With r²SCAN+rVV10, we obtain for SiH3(NMe2) adsorbed on a free monolayer of MoSe2 (not dissociated, surface concentration 0.66E14 cm-2) a shortest adsorbate-surface H(ads)···Se(surf) contact (non-bonded) of 3.01 angstrom.